First-principles data

| Formula | Symmetry | Theory | Remark | Mixing energy relative to SrMg5Te6 and SrMg5Se6 in the C2/m structure [meV atom⁻¹] |
|---|---|---|---|---|
| SrMg5Te5Se | Cm | WC | doubtful: it includes the strain energy of another functional's geometry | 11.31 |